RPBE on r2SCAN+rVV10 geometries predicts that a shorted capacitor of tetragonal (P4mm) PbTiO3 (001) between Fe(001) electrodes (17 cation planes thick, ending in TiO2, bcc Fe strained to fit the film, abrupt single-domain model) (remark: the same calculation in r2SCAN+rVV10 missed its lab check; carriers spilled into the film in r2SCAN+rVV10, so barriers and fields reflect a pinned band edge, not the interface; electrons in the film probably pin an interface's barrier; includes any change in the interface's bonding) has a change in the electron barrier on polarization switching (pointing away from the electrode minus toward it) of 0.47 eV.
PBEsol with a finer k-mesh on r2SCAN+rVV10 geometries gives a short-circuited Rh(111)/Hf₀.₅Zr₀.₅O₂(111)/Rh(111) capacitor with the film in the ferroelectric Pca2_1 phase (6 cation planes thick, ordered alloy, fcc Rh strained to fit the film, abrupt single-domain model, polarization counted from cubic fluorite, with 1 O added for each outermost cation at its top interface, at the top electrode) (remark: the same calculation in r2SCAN+rVV10 missed its lab check; includes any change in the interface's bonding) a change in the electron barrier on polarization switching (pointing away from the electrode minus toward it) of -0.17 eV.
RPBE on r2SCAN+rVV10 geometries predicts that a shorted capacitor of polar (Pca21) Hf0.5Zr0.5O2 (001) between O-ended IrO2(100) electrodes (8 cation planes thick, ordered alloy, rutile IrO2 strained to fit the film, abrupt single-domain model, polarization counted from cubic fluorite, with 1/2 O removed and 1/2 F added for each outermost cation at its top interface, at the top electrode) (remark: the same calculation in r2SCAN+rVV10 missed its lab check; an electrode reconstructed; includes any change in the interface's bonding) has a change in the electron barrier on polarization switching (pointing away from the electrode minus toward it) of 0.81 eV.
PBEsol with a finer k-mesh on r2SCAN+rVV10 geometries predicts that a shorted capacitor of polar (Pca21) Hf0.5Zr0.5O2 (001) between O-ended RuO2(100) electrodes (8 cation planes thick, ordered alloy, rutile RuO2 strained to fit the film, abrupt single-domain model, polarization counted from cubic fluorite, with 1/2 O added and 1/2 H added for each outermost cation at its top interface, at the top electrode) (remark: the same calculation in r2SCAN+rVV10 missed its lab check; sensitive to spin; includes any change in the interface's bonding) has a change in the electron barrier on polarization switching (pointing away from the electrode minus toward it) of -0.02 eV.